First-principles data

DFT (LDA) gives polar orthorhombic (Pca21) ZrO<sub>2</sub> with Y on 6.25% of the cation sites and compensating vacancies on 1.56% of the O sites (zero stress, single Zr<sub>30</sub>Y<sub>2</sub>O<sub>63</sub> SQS, single domain, axis 1 ∥ long axis, axis 3 ∥ P (fluorite reference)) (remark: not checked against measurements) a piezoelectric modulus d<sub>33</sub> of -3.5 pm/V, a piezoelectric modulus d<sub>31</sub> of 0.8 pm/V, a piezoelectric modulus d<sub>32</sub> of -3.4 pm/V, a piezoelectric modulus d<sub>15</sub> of -1.0 pm/V, a piezoelectric modulus d<sub>24</sub> of 9.6 pm/V and a d<sub>33</sub>,f of a substrate-clamped film along the c axis of -4.40 pm/V.